Simulation summary

| Formula | Symmetry | Case | Functional | Remark | Result |
|---|---|---|---|---|---|
| gas-phase electron-impact dissociative ionization C5F10O + e⁻ → F⁺ + (CF3)2CFC(O)CF2 + 2e⁻ | - | parent molecule: perfluoro(3-methyl-2-butanone) | PBE0-D3(BJ)//ωB97X-D3(BJ) | - | minimum energy thermochemically required for the reaction at 0 K 21.97 eV |
| bare, unpassivated (110) RuAl | - | surface Ru atom (bonded to H, 6 Al and 4 Ru, and to As of the adsorbate; 0.1 Å above the adsorbate-free surface's top heavy atom; one of 2 alike) beside reacted AsH3 (split into AsH (on Al and Ru) and 2 × H (on Ru)), at a coverage of 1.00/nm² | PBEsol ΔSCF on r²SCAN+rVV10 geometries | its lab check passed, but had no case like this; its calibration, in a metal, may not carry over; other products may be lower | Ru 3d5/2 binding energy (referenced to the Fermi level, calibrated to one measured line) 278.99 eV |
| the reaction CH2C(CH2)CH2O* → CH2C(CH2)CHO* + H* on Ru(0001) | - | - | harmonic transition-state theory on r²SCAN+rVV10//rev-vdW-DF2 | the same calculation in rev-vdW-DF2 missed its lab check on barriers | 200 °C forward rate constant, log10(k/s⁻¹) 9.0; 300 °C forward rate constant, log10(k/s⁻¹) 9.7; 400 °C forward rate constant, log10(k/s⁻¹) 10.3; log10 of the site-normalized backward rate constant in s⁻¹ at unit coverages, 300 °C 5.7 |
| Nb | Im-3m | La on Nb's site | r²SCAN + defect scattering theory | - | residual resistivity per atomic percent in the dilute limit 4.66 μΩ cm per at.% |